compound & space group & theory & remark & enthalpy of formation [eV per atom] \\
\hline
tetragonal K$_3$In$_2$Br$_5$ & I4/mmm, #139 & LDA & doubtful: it includes the strain energy of another functional's geometry & -1.5 \\
trigonal InGa$_5$N$_6$ & P3m1, #156 & MACE-MPA-0+D3(BJ) (machine-learned potential) & - & -0.5 \\
tetragonal FePtAl$_2$ & P4/mmm, #123 & TPSS & doubtful: it includes the strain energy of another functional's geometry & -0.7 \\
tetragonal ZrZn$_2$Si & P4/mmm, #123 & AM05 & - & -0.5 \\
tetragonal Mg$_3$Pt$_2$In & P4/mmm, #123 & r2SCAN & - & -0.7 \\
hexagonal Nb$_2$BAs & P6$_3$/mmc, #194 & PET-OMAD-S (machine-learned potential) & - & -0.7 \\
trigonal La$_4$Y$_2$O$_9$ & P$\bar{3}$m1, #164 & MACE-MPA-0 (machine-learned potential) & - & -3.6 \\
triclinic Ag$_4$Sn$_2$SeS$_3$Te$_2$ & P1, #1 & PBEsol & - & -0.2 \\
antiperovskite Sc$_3$AlC & Pm$\bar{3}$m, #221 & PBEsol & - & -0.6 \\
Bi4SeTe5 & R-3m & r2SCAN+rVV10 & - & -0.3 \\
tetragonal NbRh$_3$Ga$_2$ & P4/mmm, #123 & SevenNet-0 (machine-learned potential) & - & -0.6 \\
monoclinic PbCdSn$_2$Se$_4$ & C2/m, #12 & r2SCAN & - & -0.5 \\
RbCuS & Cmcm & MS-PBEl & - & -0.7 \\
CaCu2Si & R-3m & BEEF-vdW & - & -0.3 \\
monoclinic Pb$_3$S$_2$Se & C2/c, #15 & HSE06 & - & -0.6 \\
FrAg3S2 & P-3m1 & r2SCAN+SOC & - & -0.5 \\
monoclinic BaSrAu$_2$Si$_4$P$_6$ & Pm, #6 & MS0 & - & -0.5 \\
trigonal TaNbSSe$_3$ & P3m1, #156 & HSE06+D3(BJ) & - & -1.0 \\
trigonal Li$_2$GeF$_6$ (lithium hexafluorogermanate) & P$\bar{3}$1m, #162 & revTPSS & - & -2.7 \\
tetragonal ScHfZnGa & P4mm, #99 & r2SCAN & - & -0.4 \\
tetragonal MnAlSn & I4mm, #107 & r2SCAN & doubtful: the cells may be in different spin or electronic states, so their differences needn't come from the stated change & 0.2 \\
PbGe2SeTe2 & P3m1 & PET-OMat-S (machine-learned potential) & doubtful: it includes the strain energy of another functional's geometry & -0.2 \\
rhombohedral NaGaIn$_2$Br$_6$ & R$\bar{3}$, #148 & r2SCAN & - & -1.1 \\
V2PdAgS4 & P-3m1 & r2SCAN & - & -0.8 \\